| Crystal | Space group | Method | Energy of mixing from CsAu and KAu in the Pm-3m structure [meV/atom] |
|---|---|---|---|
| cubic CsK3Au4 | Im-3m, cubic | r²SCAN | 24.66 |
| Cs3KAu4 | Im-3m | MS2 | 17.33 |